With r2SCAN+D3(BJ), we obtain for rhombohedral Ba3La2Y2O9 (R3, No. 146) (remark: doubtful: it includes the strain energy of another functional's geometry) an excess enthalpy over a mechanical mixture of R3 Ba3Y4O9 and R3 Ba3La4O9 of -5.260 meV atom⁻¹.